DFT results

Formula  Space group  Theory  Remark  Result
Rb2MgGeTe4  I-42m  DFT-r2SCAN  doubtful  mean clamped-ion dielectric constant 5.689; zero-frequency electronic refractive index (directional average) 2.385
ZnBiP  I2_12_12_1  DFT-HSE06  -  Debye temperature from elastic constants 231.8 K